Calculated properties

monoclinic Pb7S6Se (C2/m, #12) was studied in mBJ (remark: doubtful), where its electron effective mass m* equals 0.22 m_e.
monoclinic HgZnS2 (Cm, #8) (-1.5% uniaxial strain along [010]) was studied in GGA-PBEsol, where its electron effective mass m* equals 0.07 m_e.
Within BLYP, cubic cesium hexafluorosilicate (Fm-3m, #225) is found to have an electron effective mass m* of 0.51 m_e.
Within r²SCAN, rhombohedral MgZnO2 (R-3m, #166) (+2.4% uniaxial strain along [0001], other dimensions held) is found to have an electron effective mass m* of 0.28 m_e.
Within GGA-PBEsol, orthorhombic ScInAlGaN4 (Imma, #74) (+0.8% biaxial strain in the (010) plane) is found to have an electron effective mass m* of 0.23 m_e.
Zn2Sn2P3As (C2) (+2% biaxial strain in the (010) plane) was studied in GLLB-SC, where its electron effective mass m* equals 0.07 m_e.
Within r²SCAN, rhombohedral Sn2SO3 (R-3m, #166) is found to have an electron effective mass m* of 0.30 m_e.
Within GGA-PBEsol, monoclinic Zn2GeSiN4 (Pc, #7) (+2% uniaxial strain along [001]) is found to have an electron effective mass m* of 0.25 m_e.
CaTiO3 (Pm-3m) (on the lattice of CaSnO3) was studied in GGA-PBEsol, where its electron effective mass m* equals 0.60 m_e.
VNbO5 (Pm) was studied in r²SCAN (remark: doubtful), where its electron effective mass m* equals 1.13 m_e.
Within PBE+D3(BJ), W4S7Te (Cm) (-0.8% uniaxial strain along [100]) is found to have an electron effective mass m* of 0.53 m_e.
Ba2ZnH6 (I4/mmm) was studied in WC, where its electron effective mass m* equals 0.40 m_e.